DFT results

Sc2IrCrO8 (Cmmm)
functional: PET-OMat-S (machine-learned potential)
shear modulus (Hill average): 78.46 GPa
Young's modulus (Hill average): 199.5 GPa
Poisson's ratio (Hill average): 0.271
longitudinal speed of sound in a polycrystal: 6.728 km/s
transverse speed of sound in a polycrystal: 3.769 km/s
elastic Debye temperature: 552.1 K